Within TASK, O-deficient site (V_O) with 2 H added, close to the a-HfO2/a-In3GaZn2O8 interface (0.1 Å into the amorphous HfO2 from interface 1) (remark: one site in one model; the passivant doesn't stay bonded at the defect; a nearby site is lower; a lower state of another sort isn't counted; the same calculation in HSE06 missed its lab check) is found to have a transition level above valence band of amorphous In3GaZn2O8 (+4/+2) of 1.24 eV.